First-principles data

According to PET-MAD-S 1.6 (machine-learned potential), MoNb (Cmmm, orthorhombic) has an average volume per atom of 16.8 Å³ per atom.
At the GGA-PBE level, GeSiSn (Cm, monoclinic) shows an average volume per atom of 26.3 Å³ per atom.
According to PET-OMAD-S (machine-learned potential), AsIn3PSb (P3m1, trigonal) has an average volume per atom of 29.2 Å³ per atom.
At the MACE-MPA-0 (machine-learned potential) level, BrClCs8N2 (F-43m, cubic) shows an average volume per atom of 64.1 Å³ per atom.
At the GGA-PBE level, AlGa6O12Sc (P1, triclinic) shows an average volume per atom of 11.1 Å³ per atom.
According to MACE-MPA-0+D3(BJ) (machine-learned potential), gold(I) sulfate (Au2SO4) (Fddd, orthorhombic) has an average volume per atom of 16.8 Å³ per atom.
According to GGA-PBE, CoMnPd2 (Pmmm, orthorhombic) has an average volume per atom of 14.1 Å³ per atom.
According to GGA-PBE, ordered InSb0.5P0.5 (P-4m2, tetragonal) has an average volume per atom of 31.2 Å³ per atom.